We ran HSEsol on the (001) surface plane of Sn$_2$Ca$_4$N (I4$_1$/amd, tetragonal) (film thickness 7.2 Å) (remark: doubtful) and found that its electronic DOS in a window of about ±0.2 eV centered on the Fermi energy is 0.550 states/eV per atom.
We ran PBEsol on the (010) surface of TbIr2B2 (Fddd) (9.2 Å film) and found that its electronic DOS in a window of about ±0.2 eV centered on the Fermi energy is 1.786 states/eV per atom, its spin polarisation near the Fermi level is -75.24 % and its largest single-site spin moment (m$_{max}$) is 5.816 μB.
When Cu$_2$AgPt (P4/mmm, tetragonal) is calculated with HISS, the electronic DOS in a window of about ±0.2 eV centered on the Fermi energy is 0.231 states/eV per atom and the avg. Fermi velocity v$_F$ is 12.11 10⁵ m/s.
When a (11$\bar{2}$0)-oriented film of IrB (approximately 14 Å thick, with Ni on the outermost Ir sites) is calculated with vdW-DF2, the electronic DOS in a window of about ±0.2 eV centered on the Fermi energy is 0.326 states/eV per atom.